Simulation summary

Ga₂ZnY [No. 129] by DFT (PBEsol) => DOS near EF (about ±0.2 eV) 0.490 states/eV per atom
Al₆MoNb [No. 123] by HSEsol => DOS near EF (about ±0.2 eV) 0.316 states/eV per atom
In₃Ca [No. 221] by DFT-LDA (remark: doubtful) => DOS near EF (about ±0.2 eV) 0.441 states/eV per atom, Fermi-surface average of vF 8.423 10⁵ m/s
AuCaSb [No. 186], biaxially strained by +2.4% in the (101̄0) plane by WC => DOS near EF (about ±0.2 eV) 0.049 states/eV per atom, strain-induced change in total energy 7.933 meV/atom, average in-plane normal stress (+ tensile, − compressive) 2.101 GPa
SnSb₃ [No. 166] by MS-PBEl => DOS near EF (about ±0.2 eV) 0.396 states/eV per atom
SnTe2 [P63mc], +3% uniaxial strain along [0001] by rMS-RPBEl => DOS near EF (about ±0.2 eV) 0.446 states/eV per atom
AlCu₂Co₂Rh [No. 44] by DFT (r2SCAN) (remark: doubtful: the average over energy may be far from the value at the Fermi level itself, and can even change the other way) => DOS near EF (about ±0.2 eV) 0.697 states/eV per atom
Cu2Zn3Ga3 [R32], on the lattice of Ag2Zn3Ga3 by DFT (r2SCAN) => DOS near EF (about ±0.2 eV) 0.215 states/eV per atom
SbAl4PAs4 [Imm2] by hybrid DFT (HSE06) => DOS near EF (about ±0.2 eV) 0.112 states/eV per atom
TiAu6Sn [C2/m], +0.75% biaxial strain in the (001) plane by DFT (PBEsol) => DOS near EF (about ±0.2 eV) 0.494 states/eV per atom, strain-induced change in total energy 0.746 meV/atom, average in-plane normal stress (+ tensile, − compressive) 0.940 GPa
Al₃CoRh₂Hf₃ [No. 189] by MS-B86bl => DOS near EF (about ±0.2 eV) 0.662 states/eV per atom
MnCrV₂ [No. 123] by HISS => DOS near EF (about ±0.2 eV) 0.544 states/eV per atom, Fermi-surface average of vF 4.734 10⁵ m/s, Hill shear modulus 60.13 GPa, Young's modulus (Voigt–Reuss–Hill average) 167.9 GPa, elastic constant C11 368.5 GPa, elastic constant C12 290.1 GPa
AgIr₂LiO₆ [No. 146], +1% [112̄0] uniaxial strain by BEEF-vdW => DOS near EF (about ±0.2 eV) 0.659 states/eV per atom
TaMn2P2 [I4/mmm], on the lattice of ZrMn2P2 by PBEsol+SOC => DOS near EF (about ±0.2 eV) 0.986 states/eV per atom
TiSe2 [P63mc], -0.8% biaxial strain in the (0001) plane by DFT-LDA => DOS near EF (about ±0.2 eV) 0.339 states/eV per atom
Ga₂Cu₂Y [No. 129] by DFT (PBEsol) (remark: doubtful) => DOS near EF (about ±0.2 eV) 0.512 states/eV per atom